formula	symmetry	case	functional	remark	result
missing N atom near the interface of a Si₄O₅N₂ film on Si(001)	-	d = 1.0 Å from interface 2 into a-Si₄O₅N₂, local coordination 3 × Si	DFT-HSE06	one site in one model; the defect moves or rebonds away from this site; this method missed its lab check	defect level (+1/0) above E_V of silicon 0.47 eV; (+1/0) charge transition level below the CBM of Si 0.65 eV; +1/0 trap level above the valence band edge of amorphous Si₄O₅N₂ 2.72 eV; (+1/0) charge transition level below the CBM of amorphous Si₄O₅N₂ 3.28 eV
the reaction Ni(iPr-amd)* → Ni(CH3CH(CH3)NC(CH2)NCH(CH3)CH3)* + H* on Si-terminated NiSi2(111)	-	iPr-amd: N,N'-diisopropylacetamidinate	harmonic transition-state theory on r2SCAN+rVV10//rev-vdW-DF2	the same calculation in rev-vdW-DF2 missed its lab check on barriers; the barrier may be too low, as DFT didn't follow the whole path	log10(k_f/s⁻¹) at 200 °C -2.0; log10(k_f/s⁻¹) at 300 °C 0.6; log10(k_f/s⁻¹) at 400 °C 2.4; lg(k_rev/s⁻¹) at 300 °C, site-normalised, unit coverages 6.0
IrMgLa₄	F4̄3m	relaxed using the r2SCAN functional	r2SCAN with spin–orbit coupling	-	ρ₀λ figure of merit in the constant-mean-free-path approximation 48.3 ×10⁻¹⁶ Ω m²
hydroxylated m-ZrO₂(1̄11) at a bridging OH coverage of 4.5 nm⁻²	-	C atom (in C9H24HfN3; bonded to 2 H, N and C; one of 3 alike) of the adsorbed product of the step O-H* + Hf(NEtMe)4 → O-Hf(NEtMe)3* + HNEtMe, surface coverage 0.75 nm⁻²	r2SCAN on r2SCAN+rVV10 geometries	the product may have lower forms	net Bader charge of the carbon atom in the ground state 0.40 e; Bader charge of C with the core hole (hole charge included) -0.74 e; screening electrons gained by the adsorbate with the core hole (Bader count, which overstates charge transfer) 0.16; peak-to-peak variation of the initial-state carbon 1s shift among like atoms 0.48 eV
H interstitial near the interface of SiO₂ and Si₀.₅Ge₀.₅(001) strained to Si	-	site in a-SiO₂ at 1.8 Å from interface no. 1, coordinated by 1 Si in the +1 state and by 1 Si in the -1 state	DFT-HSE06	one site in one model; one charge is only metastable; this method missed its lab check	trap energy E_T − E_v in Si₀.₅Ge₀.₅ band-edge reference, vertical transition +1 → 0 0.10 eV; energy gained by relaxing the defect in charge state 0 from the geometry of charge state +1 0.34 eV; mass-weighted atomic displacement on charge capture or emission, ΔQ (+1/0) 4.4 amu^½ Å
transition state of the gas-phase ligand exchange Cu(acac)2 + SiH2Cl2 → CuH(acac) + SiHCl2OC(CH3)(CHC(CH3)(O))	-	doublet path; acac: acetylacetonate	ωB97X-D3(BJ)	-	interatomic distance R(Si-O) of the incipient bond 1.92 Å; MBO of the forming Si–O bond 0.65
Cu (copper)	Fm3̄m	As replacing Cu at the coherent twin interface with (111) twin plane	RPBE on r2SCAN geometries	not checked against measurements	E_seg at the site nearest the fault plane, negative for binding -0.061 eV
AlMo₃	Pm3̄n	F bound to the Al vacancy, fluorine with 5 Mo in its first coordination shell	PBEsol on rescaled r2SCAN geometries	not checked against measurements	interstitial F–vacancy binding energy without zero-point correction (positive = attractive) 2.65 eV; vacancy trap binding energy for the fluorine interstitial (attraction positive, r2SCAN ZPVE included) 2.68 eV
a-In–Ga–Zn–O with cation ratio In:Ga:Zn = 1:1:2	-	O atom (bonded to 1 Ga and 2 Zn; 3.34 Å from the defect) at an O vacancy holding two H (charge +2; as one H on metal and a hydroxyl; the missing O was bonded to 2 In and 2 Zn; nearest metals In at 2.0 Å, Zn at 2.5 Å, In at 2.8 Å, Zn at 3.1 Å and Zn at 3.5 Å)	DFT-r2SCAN	not checked against measurements; a learned potential made the glass; without the cell's charged background, about 0.2 eV higher per unit of positive charge; with the core hole its sign may differ	initial-state O 1s core-level binding energy shift relative to the O average in the defect-free film -0.28 eV; initial-state O 1s core-level binding energy shift relative to the same atom in the defect-free structure 0.00 eV
TaSi2	P6222	Si on Ta's site paired with one Ta vacancy	RPBE + transition-state theory with r2SCAN vibrations	the same calculation in r2SCAN missed its lab check on diffusion in compounds; a lower path may exist	log₁₀(D_d / cm² s⁻¹) of the defect itself at 300 °C, perpendicular to the c axis -41.4
zinc-blende GeSi	F-43m	Zr on Ge's site, ordered model, neutral, Zr relaxed off the site, 1e20 defects/cm³	HSE06 (partly with r2SCAN force constants) + T-matrix and Boltzmann transport	the same calculation in r2SCAN missed its lab check; from a small supercell, whose images affect the defect strongly; the real, disordered material conducts heat much less well	LTC at 300 K with the defect modelled solely by its mass difference ΔM 119 W/m-K; phonon thermal conductivity at 300 K with defect-induced force-constant changes but no mass difference 45.0 W/m-K
Rh(111): cyclo[C(CHCH₂)CHCHCHCH]* → cyclo[C(CHCH)CHCHCHCH]* + H*	-	-	harmonic transition-state theory on rev-vdW-DF2	this method missed its lab check on barriers	log10(k_f/s⁻¹) at 200 °C 8.7; log10(k_f/s⁻¹) at 300 °C 9.5; log10(k_f/s⁻¹) at 400 °C 10.0; lg(k_rev/s⁻¹) at 300 °C, site-normalised, unit coverages 8.3